First-principles data

Task: estimate the DFT-r2SCAN result for Pd<sub>Hf</sub> in HfZrO<sub>4</sub> (hafnium zirconate) (No. 4) (an ordered alloy) (remark: the spin is unsure).
Answer: number of unpaired spins in charge state +1 1, number of unpaired spins in charge state 0 0.0, number of unpaired spins in charge state -1 1, number of unpaired spins in charge state -3 1, number of unpaired spins in charge state -4 0.0 and Pd site-projected magnetic moment inside the PAW augmentation sphere, defect charge +1 0.12 Bohr magnetons

Q: What does DFT-HSE06 give for Mg on Hf's site next to interstitial Li in monoclinic HfO2 (P21/c) (charge 0, spin 1/2, about C1 symmetry, nucleus: Mg with 6 O at 2.01 to 2.27 Å and 1 Li at 2.35 Å, part of the defect, 2.26 Å from the atom with the most spin) (remark: this charge is never the stable one; the isotropic part lacks core polarization)?
A: The isotropic part of the ²⁵Mg hyperfine tensor is 1.59 MHz and the axial component b of the ²⁵Mg hyperfine tensor (A<sub>∥</sub> = A<sub>iso</sub> + 2b) is -0.23 MHz.

Task: estimate the PBEsol ΔSCF on r²SCAN+rVV10 geometries result for an O atom (in FeHO; bonded to H and Fe; accepting an H bond from O) of the adsorbed product of the step O-Fe(C5H5)* + H2O → O-Fe(OH)* + CpH (earlier: FeCp2 binds at O-H and loses Cp as CpH) on hydroxylated α-cristobalite SiO<sub>2</sub>(101) (single silanols, 4.9 OH/nm²) (coverage 0.61 per nm²) (remark: not checked against measurements; the product may have lower forms).
Answer: ΔBE(O 1s) vs. gas-phase H<sub>2</sub>O (reference O bonded to 2 H) -2.70 eV

Task: estimate the r²SCAN-D4/SMD//B3LYP-D4 result for the cleavage of the Si–O bond by aqueous OH⁻ in the Si(OH)<sub>3</sub>-OSi(OSiH<sub>3</sub>)<sub>3</sub> cluster model of SiO<sub>2</sub> (3 further explicit waters, etchant at 1 mol/L, associative path) (remark: this method missed its lab check; the change with temperature is unreliable).
Answer: base-10 logarithm of the per-bond Eyring rate in s⁻¹ at 80 °C and an etchant concentration of 1 mol L⁻¹ 5.0

Task: estimate the PBE0-D3(BJ) on r²SCAN+rVV10 geometries result for the reaction P=O + HCl → P(Cl)-OH of one molecule with one P=O bond in BPSG (Si<sub>28</sub>B<sub>6</sub>P<sub>4</sub>O<sub>75</sub> model, Si:B:P = 14:3:2) (at one 1.45 Å bond picked as typical, with the attacked P bonded to O at 1.45, O at 1.57, O at 1.57 and O at 1.58 Å, and the double bond's O to 1 P) (remark: the same calculation in r2SCAN+rVV10 missed its lab check on reaction energies; the glass is a bond-switching model).
Answer: energy change on reaction, starting from the free gas and the gas-free glass (negative when favoured) 0.81 eV

Task: estimate the PBEsol ΔSCF on r²SCAN geometries result for Te on Si's site next to Te on Si's site in diamond cubic Si (Fd-3m) (charge 0, atom: Te with 3 Si at 2.57 to 2.58 Å, part of the defect) (remark: such values missed their lab check, which had only other elements; one k-point can split like atoms by about 0.3 eV; less sure, as charge may have moved towards the hole).
Answer: Te 3d core-level shift with respect to Te_Si in the +2 charge state -1.32 eV

Task: estimate the HISS result for an O vacancy near the interface of Al2O3 on In0.5Ga0.5As(110) (1.8 Å into the amorphous Al2O3 from interface 2, the lower (110) face of In0.5Ga0.5As against Al2O3, at a site bonded to 3 Al, Fermi level at the VBM of In0.5Ga0.5As, against O2 molecules) (remark: one site in one model; not checked against measurements).
Answer: formation energy of the defect with charge q = 0 6.79 eV

Q: What does LAK on r²SCAN geometries give for an O atom (bonded to 1 In and 2 Ga at 1.82 to 2.12 Å) in amorphous In-Ga-O with In:Ga = 1:2 (defect-free, quenched sample 8) (remark: such values missed their lab check; a learned potential made the glass)?
A: The NQCC C_Q for ¹⁷O is 4.51 MHz.